We ran v2-sregTM on ZrPt7 (space group Fm-3m) (uniaxially strained by -3% along [111]) and found that its DOS near EF (about ±0.2 eV) is 0.958 states/eV per atom.